Computed values

Ca8LaPt6 [R-3] was studied in DFT (r2SCAN), where its number of 5d electrons per lanthanum atom in filled states equals 2.4, its centroid of the occupied La 5d PDOS (EF = 0) equals -2.87 eV, its number of 4f electrons per lanthanum atom in filled states equals 0.2, its centroid of the occupied La 4f PDOS (EF = 0) equals -2.62 eV, its number of 5d electrons per platinum atom in filled states equals 9.4 and its centroid of the occupied Pt 5d PDOS (EF = 0) equals -3.02 eV.
Within DFT (r2SCAN), BaAu5In [R-3m] is found to have a number of 5p electrons per indium atom in filled states of 2.5 and a centroid of the occupied In 5p PDOS (EF = 0) of -3.01 eV.
Within r²SCAN+U, monoclinic U2(PO4)3 [Cc] is found to have a number of 2p electrons per oxygen atom in filled states of 4.8 and an occupied O 2p band centre relative to the VBM of -4.69 eV.
Within r²SCAN+rVV10, orthorhombic Rb3KBr4 [Cmmm] is found to have a number of 4p electrons per rubidium atom in filled states of 6.0, an occupied Rb 4p band centre relative to the VBM of -8.68 eV, a number of 3p electrons per potassium atom in filled states of 6.0, an occupied K 3p band centre relative to the VBM of -11.50 eV, a number of 4p electrons per bromine atom in filled states of 5.8 and an occupied Br 4p band centre relative to the VBM of -0.41 eV.
Within DFT (r2SCAN), monoclinic Bi14O16(SeO4)5 [C2] is found to have a number of 2p electrons per oxygen atom in filled states of 4.9 and an occupied O 2p band centre relative to the VBM of -2.55 eV.
orthorhombic CaCuO2 [Cmmm] was studied in DFT (r2SCAN), where its number of 3d electrons per copper atom in filled states equals 9.3, its occupied Cu 3d band centre relative to the VBM equals -2.94 eV, its number of 2p electrons per oxygen atom in filled states equals 5.3 and its occupied O 2p band centre relative to the VBM equals -3.38 eV.
orthorhombic K2CuBr2Cl2 [Fmmm] was studied in r²SCAN+U+rVV10, where its number of 3p electrons per potassium atom in filled states equals 6.0, its occupied K 3p band centre relative to the VBM equals -12.07 eV, its number of 3d electrons per copper atom in filled states equals 9.4, its occupied Cu 3d band centre relative to the VBM equals -3.51 eV, its number of 4p electrons per bromine atom in filled states equals 5.6 and its occupied Br 4p band centre relative to the VBM equals -1.37 eV.
Within r²SCAN+U, monoclinic Sr2GaWO6 [P2_1/c] is found to have a number of 2p electrons per oxygen atom in filled states of 5.1 and an occupied O 2p band centre relative to the VBM of -4.37 eV.